Simulation summary

crystal; symmetry; system; method; energy of substitution [eV]
ordered Sc₂In₀.₅Ga₀.₅N; P6̄m2; Se_N defect, on 1 of 8 sublattice sites; r2SCAN+SOC; 2.28